Calculated properties

r2SCAN meta-GGA gives orthorhombic ReCoB in Pnma, #62 (remark: not checked against measurements; the lattice has imaginary phonons at 295 K in one or more functionals) a ballistic conductance per unit area across the (001) plane of 0.497 ×10¹⁵ S/m², a ballistic conductance per unit area across the (100) plane of 0.393 ×10¹⁵ S/m², a ballistic conductance per unit area across the (010) plane of 0.755 ×10¹⁵ S/m², a ballistic conductance per unit area across the (110) plane of 0.682 ×10¹⁵ S/m², a ballistic conductance per unit area across the (101) plane of 0.442 ×10¹⁵ S/m² and a ballistic conductance per unit area across the (011) plane of 0.704 ×10¹⁵ S/m².